Computed values

ZrTi2Se6 (R-3) by GFN1-xTB (tight binding) (remark: doubtful: it relaxed to a cell whose proportions differ from the given one's by over 8%) -> volume 20.6 Å³/atom
SmIr2Sn2 (I4/mmm) by MACE-MPA-0 (machine-learned potential) (remark: without LO-TO splitting) -> top optical phonon 223 cm-1
PbMg2HgTe4 (P2/m) by HSE -> energy of formation -0.58 eV/atom
CuAl5 (P-3m1), on the lattice of AgAl5 by DFT-LDA -> density of states within about 0.2 eV of the Fermi level 0.418 states/eV per atom